Dy3ReO7 (dysprosium rhenium oxide) (C2221), temperature: 600 K / r2SCAN meta-GGA / phonon thermal conductivity in the a direction inside one 100 nm grain 1.3 W/m·K / lattice contribution to the thermal conductivity along b within one grain of size 100 nm 1.6 W/m·K / intragrain lattice thermal conductivity along c for a grain size of 100 nm 1.9 W/m·K
PtP2 (platinum phosphide) (Pnnm), temperature: 300 K / r2SCAN meta-GGA / phonon thermal conductivity in the a direction inside one 100 nm grain 20 W/m·K / lattice contribution to the thermal conductivity along b within one grain of size 100 nm 22 W/m·K / intragrain lattice thermal conductivity along c for a grain size of 100 nm 31 W/m·K
Sr2CaTe3 (P-3m1), at 300 K / r2SCAN+rVV10 / phonon thermal conductivity in the a direction inside one 100 nm grain 4.5 W/m·K / lattice contribution to the thermal conductivity along b within one grain of size 100 nm 4.5 W/m·K / intragrain lattice thermal conductivity along c for a grain size of 100 nm 4.4 W/m·K
CaPdF4 (calcium palladium fluoride) (I4/mcm), temperature: 300 K / r2SCAN meta-GGA / phonon thermal conductivity in the a direction inside one 100 nm grain 4.1 W/m·K / lattice contribution to the thermal conductivity along b within one grain of size 100 nm 4.1 W/m·K / intragrain lattice thermal conductivity along c for a grain size of 100 nm 5.0 W/m·K
TaOI2 (C2/m), temperature: 300 K / r2SCAN+rVV10 / phonon thermal conductivity in the a direction inside one 100 nm grain 0.98 W/m·K / lattice contribution to the thermal conductivity along b within one grain of size 100 nm 18 W/m·K / intragrain lattice thermal conductivity along c for a grain size of 100 nm 7.6 W/m·K
RhBO3 (R-3c), temperature: 600 K / r2SCAN meta-GGA / phonon thermal conductivity in the a direction inside one 100 nm grain 16 W/m·K / lattice contribution to the thermal conductivity along b within one grain of size 100 nm 16 W/m·K / intragrain lattice thermal conductivity along c for a grain size of 100 nm 15 W/m·K
Mn(SeO3)2 (P21/c), temperature: 300 K / r2SCAN+U / phonon thermal conductivity in the a direction inside one 100 nm grain 9.8 W/m·K / lattice contribution to the thermal conductivity along b within one grain of size 100 nm 4.0 W/m·K / intragrain lattice thermal conductivity along c for a grain size of 100 nm 7.0 W/m·K
Sr2YAlS5 (strontium yttrium aluminum sulfide) (Cmc21), temperature: 600 K / r2SCAN meta-GGA / phonon thermal conductivity in the a direction inside one 100 nm grain 1.9 W/m·K / lattice contribution to the thermal conductivity along b within one grain of size 100 nm 0.60 W/m·K / intragrain lattice thermal conductivity along c for a grain size of 100 nm 0.74 W/m·K